Q: What does PBE0-D3(BJ)//ωB97X-D3(BJ) give for the gas-phase dissociative ionization e⁻ + BH2(OEt) → BH(OEt)⁺ + H + 2 e⁻ (remark: not checked against measurements)?
A: The thermochemical threshold energy at 0 K is 10.53 eV.

Task: estimate the PBE0-D3(BJ)//ωB97X-D3(BJ) result for the reaction InCl2Br(g) + e⁻ → InClBr(g) + Cl⁻(g) (remark: not checked against measurements).
Answer: thermochemical threshold energy at 0 K 0.05 eV

Q: What does PBE0-D3(BJ)//ωB97X-D3(BJ) give for the reaction PtBr2(g) + e⁻ → PtBr(g) + Br⁻(g) (remark: not checked against measurements)?
A: The thermochemical threshold energy at 0 K is -0.07 eV.

Q: What does r2SCAN-D4//ωB97X-D3(BJ) give for dissociative electron capture by BiO to give Bi + O⁻ in the gas phase (remark: not checked against measurements)?
A: The thermochemical threshold energy at 0 K is 2.19 eV.